Calculated properties

crystal; space group; theory; ΔE_f [eV atom⁻¹]
CuMoTe2S6; P1; r²SCAN+rVV10; -0.3
Ag4MnO3S; P-1; r²SCAN+rVV10; -0.9
RaRhCuH6; R3m; DFT-r2SCAN; -0.3
W2MoO7; P-1; r²SCAN+U+rVV10; -2.1